- SbN2F5 [Immm]: rVV10 Voigt–Reuss–Hill shear modulus 8.72 GPa, Young's modulus E in the Hill approximation 22.07 GPa, Hill-averaged Poisson ratio 0.266
- LiAg3I4 [I-42m, No. 121]: GGA-PBEsol (remark: without LO-TO splitting) top zone-centre optical mode 279 cm⁻¹